According to r2SCAN meta-GGA, the (100) facet of CTi$_3$Zn in Pm$\bar{3}$m (TiZn-terminated, with Ti$_2$C beneath) has a work function φ of 3.24 eV.